| Crystal | Method | Remark | Mean Born charge (Al) [e] | Mean Born charge (Hf) [e] | Mean Born charge (N) [e] | Mean Born charge (O) [e] |
|---|---|---|---|---|---|---|
| amorphous Hf51Al49 oxynitride with 12% N | r2SCAN+rVV10 | a learned potential made the glass | 2.94 | 4.82 | -2.81 | -2.29 |